DFT results

LDA run on MgZnSe2 (Cmmm) finished: effective mass of electrons = 0.14 m_e
rVV10 run on Sn2PtS4Se2 (#8), free-standing 2D crystal, 1 layer finished: effective mass of electrons = 0.84 m_e
BEEF-vdW run on ScBiS3 (#11) finished: effective mass of electrons = 0.78 m_e
r²SCAN-L run on InPS2Se2 (C2) finished: effective mass of electrons = 0.90 m_e
HSE06 run on Y3Sc2InN6 (#12) (remark: doubtful) finished: effective mass of electrons = 0.34 m_e
r²SCAN+D3(BJ) run on Sb4AsPTeS3 (#8) finished: effective mass of electrons = 0.15 m_e
vdW-DF3-opt2 run on Ge2SnF8 (#12) finished: effective mass of electrons = 1.25 m_e
HSE06 run on ZnGeP2 (ZGP) (#5) finished: effective mass of electrons = 0.18 m_e
EV93 run on HgZn3SSe3 (#8) finished: effective mass of electrons = 0.12 m_e
mTASK run on Ca2In2S5 (#164), free-standing 2D crystal, 2 layers finished: effective mass of electrons = 0.26 m_e
r²SCAN run on Mg2Ge3O8 (#12) finished: effective mass of electrons = 0.34 m_e
mBEEF run on Lu2MoO6 (I-42m) finished: effective mass of electrons = 2.85 m_e
r²SCAN+D3(BJ) run on NH4At (P-43m) finished: effective mass of electrons = 0.23 m_e
TPSS run on Ir2P3N (P21) finished: effective mass of electrons = 1.57 m_e
r²SCAN+D4 run on Ga4Se3S (#8), free-standing 2D crystal, 2 layers (remark: doubtful) finished: effective mass of electrons = 0.33 m_e
MS1 run on Cd8Se3STe4 (Pm) finished: effective mass of electrons = 0.08 m_e